AK13 gives BaMgB2O5 [C2] (under biaxial strain of -1% in the (100) plane) a calculated VBM–CBM gap of 6.94 eV.
PET-OMat-S (machine-learned potential) gives Cu$_{5}$S$_{2}$SeTe$_{2}$ [R3m, no. 160] a K$_{0}$ of 68 GPa.
DFT-HSE06 predicts that HgZnTe$_{2}$ [I-42d, no. 122] (under 4.5 GPa) has a volumetric change of -8.058 %.
PET-OMAD-S (machine-learned potential) gives PtAl7 [P-1] (remark: without LO-TO splitting) an ω$_{max}$(Γ) of 371 cm-1.
DFT-HSE06 gives CaIn$_{2}$O$_{4}$ [Fd-3m, no. 227] (-1.2% (001) biaxial strain) a lowest zone-center optical phonon frequency (negative if imaginary) of 94.66 cm-1.
DFT (LDA) predicts that GaAl$_{4}$N$_{2}$Sb$_{3}$ [I-4m2, no. 119] has a DOS near E$_{F}$ (about ±0.2 eV) of 0.386 states/eV per atom.
v2-sregTM gives WGe$_{5}$C$_{6}$ [C222, no. 21] a calculated VBM–CBM gap of 0.00 eV.
DFT-HSE06 gives Ba$_{2}$Sr$_{2}$ZnCd [Amm2, no. 38] a heat of formation of -0.17 eV per atom.
PBE0-1/3+SOC gives Mg$_{2}$SeTe [I-42d, no. 122] (-2.4% (001) biaxial strain) a calculated direct gap E$_{g}$,dir of 4.316 eV.
DFT-r2SCAN gives BaNiF6 [R-3m] (+1% uniaxial strain along [1-100]) a lowest zone-center optical phonon frequency (negative if imaginary) of -40.96 cm-1, a mean clamped-ion dielectric constant of 2.873 and a long-wavelength index of refraction (isotropic average) of 1.695.
MACE-MPA-0 (machine-learned potential) gives CdInGaSe$_{2}$Te$_{2}$ [C2, no. 5] (-2.4% axial strain in the [001] direction) an atomic volume of 32.3 Å3/atom.
MACE-MPA-0+D3(BJ) (machine-learned potential) gives K$_{3}$BO$_{3}$ [P6$_{3}$/m, no. 176] a stiffness matrix element C44 of 6.97 GPa, a Poisson's ratio ν$_{H}$ in the Hill approximation of 0.332, a longitudinal sound speed in the polycrystalline material of 4.103 km/s, a transverse sound velocity v$_{t}$ of the polycrystalline aggregate of 2.059 km/s and a Debye temperature from elastic wave velocities of 240.2 K.
DFT-PBEsol predicts that In$_{2}$GaP$_{3}$ [Cmc2$_{1}$, no. 36] has a longitudinal sound speed in the polycrystalline material of 5.103 km/s, a transverse sound velocity v$_{t}$ of the polycrystalline aggregate of 2.816 km/s and a Debye temperature from elastic wave velocities of 326.1 K.
HSEsol predicts that CrB-type ZrSi has a calculated VBM–CBM gap of 0.00 eV. When ZrSi (phase not stated) is measured, the band gap is 0 eV (metallic, no gap).
MACE-MPA-0 (machine-learned potential) gives Sn$_{8}$GeSi [I-4, no. 82] a transverse sound velocity v$_{t}$ of the polycrystalline aggregate of 1.561 km/s and a Debye temperature from elastic wave velocities of 163.8 K.
SOGGA predicts that Cu$_{4}$P [I4/m, no. 87] has a DOS near E$_{F}$ (about ±0.2 eV) of 0.291 states/eV per atom.